Simulation summary

When gaseous GeCl3(OCH2CF3)⁻ (doublet, anion of: trichloro(2,2,2-trifluoroethoxy)germane) is calculated with ωB97X-D3(BJ), the ZPE is 1.385 eV. We ran ωB97X-D3(BJ) on gaseous SeBr4⁻ (doublet, anion of: selenium tetrabromide) and found that its ZPE is 0.078 eV, its harmonic frequency of the softest vibrational mode is 14 cm-1 and its harmonic wavenumber of the highest-frequency mode is 219 cm-1.